Computed values

compound, symmetry, system, functional, remark, isotropic ²⁹Si hyperfine parameter A_iso [MHz], ²⁹Si anisotropic HFCC A_aniso (A∥ = A_iso + 2A_aniso) [MHz]
diamond cubic Si, Fd-3m, "tungsten at an interstitial site, charge +1, spin 1/2, about C3v symmetry, nucleus: Si with 4 Si at 2.35 to 2.37 Å, 5.93 Å from the atom with the most spin, mean of 3 alike", DD-PBE0 on HSE06 geometries, sensitive to the k-mesh; the isotropic part lacks core polarization, -6.65, -1.17